Computed values

melt-quenched amorphous InGaZnO4 (quench rate 270 K/ps), O atom (bonded to 3 In and 1 Ga; 2.55 Å from the defect) at interstitial H (charge -1; as a hydroxyl; nearest metals Zn at 2.3 Å, In at 2.5 Å, In at 2.6 Å, In at 2.7 Å and In at 2.9 Å) by r2SCAN (remark: not checked against measurements; a learned potential made the glass; metals trap two of the electrons, and in HSE06 such forms are almost never as stable as charge +1; without the cell's charged background, about 0.2 eV higher per unit of positive charge; with the core hole its sign may differ) -> initial-state O 1s core-level binding energy shift relative to the O average in the defect-free film 0.23 eV, initial-state O 1s core-level shift (CLS) from the same atom's binding energy in the pristine structure -0.22 eV